First-principles data

[r2SCAN] FeVSe₂ in P2₁/c, No. 14: Néel temperature TN = 679 K, magnon bandwidth = 575 meV, maximum magnon propagation speed = 19 km s⁻¹, slowest spin-wave velocity vsw = 3.5 km s⁻¹
[r2SCAN with HSE06's shift] non-crystalline Sb₅₈Te₃₀Ga₆S₆ (remark: a learned potential made the glass; this method failed a lab check: Tauc gap, between like materials): computed Eg (Tauc) = 0.320 eV
[r2SCAN+SOC] Y₄Co₃ in R3̄m, No. 166: anisotropy constant K = 0.0055 MJ/m³, magnetocrystalline energy = 0.0018 meV per magnetic atom
[r2SCAN+SOC] α-P3N5 in C2/c, electrons: Seebeck coefficient at 900 K and a carrier concentration of 1e+18 cm⁻³ = -725 μV K⁻¹